Computed values

1. tin dibromide (SnBr$_2$) (P-3m1, no. 164): Hartree-Fock (remark: doubtful: it includes the strain energy of another functional's geometry) energy relative to the Pnma phase 45.95 meV per atom
2. tetragonal caesium lead triiodide: WC (remark: doubtful: it includes the strain energy of another functional's geometry) energy relative to the Pnma phase 22.78 meV per atom
3. TaNiGe (Imm2, no. 44): HSE06 hybrid DFT (remark: doubtful: it includes the strain energy of another functional's geometry) energy relative to the Pnma phase 83.71 meV per atom
4. caesium lead bromide (CsPbBr$_3$) (R-3c, no. 167): WC (remark: doubtful: it includes the strain energy of another functional's geometry) energy relative to the Pnma phase 5.15 meV per atom